[PBEsol] Co11Pb3Si2 [P4/mmm]: heat of formation = 0.2 eV atom⁻¹
[TM] TiRhSi [Pnma]: heat of formation = -1.1 eV atom⁻¹